At the PBEsol level, substitutional Cu on the Fe site (Cu_{Fe}) in diiron boride in No. 140 (1-in-16 replacement) shows a DOS near E_F (about ±0.4 eV) of 0.854 states/eV per atom, a spin polarization near the Fermi level of -10.35 %, a net spin magnetic moment per cell of 24.49 Bohr magnetons and a largest local spin magnetic moment μ_spin of 1.804 Bohr magnetons.
According to LDA, Al2Ag5 in No. 139 (remark: doubtful: it includes the strain energy of another functional's geometry) has a formation enthalpy of -0.1 eV/atom.
According to LDA, Mn substituting for Ti in MgTi2O4 in Fd-3m (25% Mn) has a DOS near E_F (about ±0.4 eV) of 0.451 states/eV per atom, a spin polarization near the Fermi level of -5.66 %, a net spin magnetic moment per cell of 3.684 Bohr magnetons and a largest local spin magnetic moment μ_spin of 4.434 Bohr magnetons.
At the r²SCAN level, the (11-20) surface of CdHg3Te4 in R3m (9.2 Å film) (remark: doubtful: the cells may differ in a second way, such as a distortion that only some of them made, so their differences needn't come from the stated change) shows an EA of 4.1 eV.
At the r²SCAN level, the (010) surface plane of Cu4Co3 in No. 44 (8.9 Å thin film) shows a mean NN distance of 2.452 Å, a film thickness t from the outermost nuclear positions of 7.292 Å and a closest atom–atom distance of 2.404 Å.
At the HSE06 level, the (10-10) surface plane of Pd2ZrSb in No. 194 (7.7 Å thin film) (remark: doubtful: it includes the strain energy of another functional's geometry) shows a γ_surf of 1.4 J m-2.
At the PBEsol level, a neutral Ba interstitial in BaAu3Si in I4mm (25-atom cell) shows a DOS near E_F (about ±0.4 eV) of 0.389 states/eV per atom.
According to LDA, GaCs3F6 in No. 148 has an electron band mass of 0.51 m0.
According to rev-vdW-DF2, a nanosheet of Hf4S7Se in No. 8 (1-layer slab) has an EA of 5.3 eV.
According to r2SCAN+D3(BJ), substitutional As on the Te site (As_{Te}) in 1T-silicon ditelluride (1-in-36 replacement) has a substitution energy of 0.6 eV.
According to SevenNet-l3i5 (machine-learned potential), a neutral Yb vacancy defect (Vac_{Yb}) in Cu2YbLiP2 in No. 164 (vs. pure elements, 24 atoms/cell) has an energy of formation of 4.4 eV.
At the r2SCAN+D3(BJ) level, Mo2ZrN3 in No. 193 shows a DOS near E_F (about ±0.4 eV) of 0.447 states/eV per atom.
At the HSE06 level, CdZn7S6Te2 in Cm shows a calculated max. energy gap near E_F of 1.732 eV and a calculated gap between the highest occupied and lowest unoccupied levels of 1.732 eV.
At the PBEsol+DMFT level, Ni2PtCo in No. 99 shows a largest screened d-shell local moment in the paramagnetic phase of 1.229 Bohr magnetons, a largest instantaneous d-shell moment m_inst of 1.753 Bohr magnetons and a m*/m_band of 2.600.
According to rev-vdW-DF2, a nanosheet of InSiTe3 in No. 162 (1-layer slab) has a reciprocal of the direction-averaged inverse hole effective mass of 0.324 m0.
According to HSE06, Co substituting for Ni in B20 NiSi in P213 (25% Co) has a DOS near E_F (about ±0.4 eV) of 0.178 states/eV per atom.